DFT-r2SCAN gives orthorhombic Ac₄O₄Se₃ in Amm2 a distance to the next valence band of 0.00 eV.